Calculated properties

| compound | symmetry | system | theory | result |
|---|---|---|---|---|
| magnesium telluride | - | (010) slab, ≈14-Å-thick layer | LDA | E_vac − E_CBM 3.68 eV |
| AlCoNb | I4mm, tetragonal | Ta dopant on a Nb site, 1 out of 9 | PBEsol | substitutional energy 0.04 eV |
| Ti₂Hf₄SiGe₃ | Cm, monoclinic | - | PBEsol | formation enthalpy -0.67 eV atom⁻¹ |
| Ni₃Ti₃HfSi₅ | Pm, monoclinic | neutral Si vacancy defect (next to 2 Hf, 6 Si and 4 Ti), 24-atom host supercell | PBEsol | DOS within ~0.4 eV of EF 0.726 states/eV per atom |